First-principles data

crystal & experiment & method & remark & result \\
\hline
P6$_3$/mmc Ti$_2$AlC (0001) contact to R-3m Ba$_3$P$_2$O$_8$ (0001) & - & r2SCAN+rVV10 with HSE06 band edges & this method failed a lab check: a barrier's change between two metals on one substrate & φ$_{Bn}$ 0.84 eV; φ$_{Bp}$ 6.22 eV \\
GaN (10-10) covered by LuB$_2$ & - & r2SCAN meta-GGA & - & interfacial energy γ 1.65 J/m2 \\
Cmcm La3TaO7(001) on P-4m2 CdZnTe2(100) [zincblende (110)] & - & r2SCAN+rVV10 with HSE06 band edges & - & VBM of the film relative to the substrate -2.45 eV; CBM of the film relative to the substrate 0.95 eV \\
Fm-3m LaN (100) grown on Fm-3m BaO (100) & - & r2SCAN+rVV10 & - & work of separation 1.37 J/m2; shortest distance across the interface 2.57 Å; interfacial dipole 1.19 eV \\
Pm-3m ErMg (110) grown on Fm-3m InTe (110) & - & r2SCAN+rVV10 & - & work of separation 1.98 J/m2; shortest distance across the interface 2.92 Å; contact potential difference -0.66 eV \\
F-terminated diamond (100) covered by Pt & - & r2SCAN with HSE06 band edges & this method failed its lab check & φ$_{Bn}$ 2.53 eV; φ$_{Bp}$ 2.77 eV \\
ZnO (10-10) covered by VN & - & r2SCAN with HSE06 band edges & this method failed its lab check & φ$_{Bn}$ 0.02 eV; φ$_{Bp}$ 2.48 eV \\
AlGaAs$_2$ (001) covered by Rh & - & r2SCAN meta-GGA & - & interfacial energy γ -0.13 J/m2 \\
I4$_1$md NbP (101) grown on F-43m GaSb (110) & - & r2SCAN+rVV10 & this method failed a lab check: work of separation & work of separation 1.65 J/m2 \\
GaN (000-1) covered by Zr$_2$Si & - & r2SCAN meta-GGA & - & interfacial energy γ -1.85 J/m2 \\
GaSb (110) covered by LaGa$_2$ & - & r2SCAN with HSE06 band edges & this method failed its lab check & φ$_{Bn}$ 0.32 eV; φ$_{Bp}$ 0.21 eV \\
Cd$_2$SeTe (001) covered by PdTe$_2$ & - & r2SCAN with HSE06 band edges & this method failed its lab check & φ$_{Bn}$ 0.52 eV; φ$_{Bp}$ 0.58 eV \\
Nb(110) on Sr-ended SrZrO3(101) (orthorhombic perovskite structure) & - & r2SCAN+rVV10 & this method failed a lab check: a work of adhesion's change between two substrates & work of separation 1.27 J/m2; effective work of adhesion min(W$_{sep}$, 2γ_metal) 1.27 J/m2; contact angle 119 deg \\
P4$_2$/nmc ZrO$_2$ (100) grown on F-43m InAs (110) & - & r2SCAN+rVV10 & - & work of separation 0.84 J/m2; shortest distance across the interface 2.04 Å; interfacial dipole -1.52 eV \\
Rh (111) deposited on rutile-structured IrO$_2$ (100) & - & r2SCAN+rVV10 & - & work of separation 2.97 J/m2; effective work of adhesion min(W$_{sep}$, 2γ_metal) 2.97 J/m2; contact angle 84 deg; interlayer distance at the interface 1.82 Å \\
Sr0.5Pb0.5HfO3/Y0.5Bi0.5Sc0.25In0.75O3 on Sr0.5Pb0.5HfO3(001) & - & a dielectric-dependent hybrid + spin-orbit coupling & this method failed a lab check: barrier for electrons & CBM of the second layer relative to the first layer -0.229 eV \\
3C-SiC (110) covered by PtGa$_2$ & - & r2SCAN with HSE06 band edges & this method failed its lab check & φ$_{Bn}$ 0.84 eV; φ$_{Bp}$ 1.38 eV \\
I4/mmm In(110) on R-3c AlF3(10-14) & - & r2SCAN+rVV10 with HSE06 band edges & this method failed a lab check: a barrier's change between two metals on one substrate & φ$_{Bn}$ 1.36 eV; φ$_{Bp}$ 9.39 eV \\
Pnma CuSbS2(001) on R-3m Bi2Se3(0001) & - & r2SCAN+rVV10 & - & work of separation 0.33 J/m2; shortest distance across the interface 3.38 Å; interfacial dipole -0.37 eV \\
Pm-3m Sr$_3$BiN (110)/Fm-3m ZrO$_2$ (110) heterointerface & - & r2SCAN+rVV10 with HSE06 band edges & - & VBM of the film relative to the substrate 4.29 eV; CBM of the film relative to the substrate 0.02 eV \\
P-4m2 InGaAs$_2$ (112) [zincblende (110)] grown on P-4m2 AlInP$_2$ (112) [zincblende (110)] & - & r2SCAN+rVV10 & - & work of separation 1.74 J/m2; minimum film–substrate interatomic distance 2.38 Å; interfacial dipole -0.07 eV \\
Fd-3m Ge(110) on F-43m InP(110) & the interface of Ge with InP: conduction band offset = 0.04 eV (Ge's edge is the higher, (110) face, amorphous Ge on InP(110), photoemission) & r2SCAN+rVV10 with HSE06 band edges & this method missed its lab check & CBM of the film relative to the substrate 0.17 eV \\
Fd-3m LaRu$_2$ (100) grown on Pnma Sb$_2$Se$_3$ (100) & - & r2SCAN+rVV10 & this method failed a lab check: work of separation & work of separation 2.95 J/m2 \\
Pnma Ca$_2$Sn (001)/P-3m1 CaMg$_2$N$_2$ (0001) heterointerface & - & r2SCAN+rVV10 with HSE06 band edges & - & VBM of the film relative to the substrate 1.95 eV; CBM of the film relative to the substrate -0.97 eV \\
largely disordered AuZr gate on a-Al$_2$O$_3$, with 7 interfacial O atoms per nm² & - & r2SCAN meta-GGA & a learned potential made the glass; this method failed its lab check & EWF 4.131 eV \\
AlSb$_{0.4375}$As$_{0.5625}$/Ga$_{0.9375}$In$_{0.0625}$Sb, strained to InP$_{0.9375}$Sb$_{0.0625}$ (001) & - & HSE06 + spin-orbit coupling & - & CBM of the second layer relative to the first layer 0.076 eV; VBM of the first layer relative to the second layer -0.957 eV; theoretical energy gap of the first layer 1.504 eV; theoretical energy gap of the second layer 0.623 eV \\
diamond (100) covered by YRh & - & r2SCAN with HSE06 band edges & this method failed its lab check & φ$_{Bn}$ 4.59 eV; φ$_{Bp}$ 0.71 eV \\
P6/mmm HfB2(11-20) on P21/c Pb2O3(10-2) & - & r2SCAN+rVV10 & this method failed a lab check: work of separation & work of separation 4.54 J/m2 \\
In0.5625Al0.4375As0.375Sb0.625/In0.375Al0.625As0.375Sb0.625 on GaSb(001) & - & HSE06 + spin-orbit coupling & - & CBM of the second layer relative to the first layer 0.205 eV; VBM of the first layer relative to the second layer 0.122 eV; theoretical energy gap of the first layer 0.865 eV; theoretical energy gap of the second layer 1.192 eV \\
Bi(0001) on C(111) (diamond structure) & Bi on C (graphite): work of adhesion = 0.095 J/m² (liquid metal, contact angle) & r2SCAN+rVV10 & this method failed its lab check & work of separation 0.33 J/m2; effective work of adhesion min(W$_{sep}$, 2γ_metal) 0.33 J/m2; contact angle 86 deg \\
amorphous ScTaO4 on SiGe & - & r2SCAN meta-GGA & a learned potential made the glass; this method failed its lab check & density ρ of the insulating film 5.611 g/cc; gate dielectric optical permittivity ε$_{opt}$ 3.879 \\
Pm-3m TbMg (100) grown on Pnma MoO$_3$ (100) & - & r2SCAN+rVV10 & this method failed a lab check: work of separation & work of separation 5.85 J/m2 \\